DFT results

Y3Si6N11 (P4bm), at 3 GPa
functional: GGA-PBE
remark: doubtful
CBM effective mass: 2.05 mₑ

rhombohedral LuCrO3 (R-3c, #167)
functional: GGA-PBEsol
CBM effective mass: 1.10 mₑ

collinsite (Ca2MgH4P2O10), -1% biaxial strain in the (001) plane
functional: vdW-DF-C09
CBM effective mass: 0.47 mₑ

Li2TaNbO6 (R3)
functional: DFT-LDA
remark: doubtful
CBM effective mass: 1.12 mₑ

rhombohedral In3AlO6 (R3, #146)
functional: GGA-PBE
CBM effective mass: 0.19 mₑ

cubic AlIn3N4 (P-43m, #215)
functional: DFT-LDA
CBM effective mass: 0.08 mₑ

K2AgAlCl6 (Fm-3m), +1.6% biaxial strain in the (001) plane, other dimensions held
functional: DFT-LDA
CBM effective mass: 0.30 mₑ

Cd4SeTe3 (R3m)
functional: GGA-PBEsol
CBM effective mass: 0.04 mₑ

monoclinic ScInSi2O7 (C2, #5), +2% biaxial strain in the (010) plane
functional: GGA-PBE
CBM effective mass: 0.52 mₑ

tetragonal Al3PAs2 (I-4m2, #119)
functional: PW91
remark: doubtful
CBM effective mass: 0.33 mₑ

monoclinic MgGeN2 (P2_1/c, #14), +1% biaxial strain in the (010) plane
functional: revTPSS
CBM effective mass: 0.24 mₑ

monoclinic MgZn4O5 (C2/m, #12), -1.5% biaxial strain in the (001) plane
functional: GGA-PBEsol
CBM effective mass: 0.22 mₑ

low cristobalite (SiO2), +2.4% uniaxial strain along [100]
functional: GGA-PBE
CBM effective mass: 0.83 mₑ
experiment: SiO2 (amorphous): electron mass 0.5 m_e (film, tunnelling effective mass, thermally grown thin oxide, Fowler-Nordheim tunnelling)

orthorhombic Pb3HfTi2O9 (Cmmm, #65)
functional: GGA-PBE
remark: doubtful
CBM effective mass: 0.79 mₑ

tetragonal Ti2Pt2SiGe (P-4m2, #115)
functional: r²SCAN
remark: doubtful
CBM effective mass: 0.58 mₑ

monoclinic K2Sn2Se5 (C2/c, #15), at 4.5 GPa
functional: mBJ+SOC
CBM effective mass: 0.48 mₑ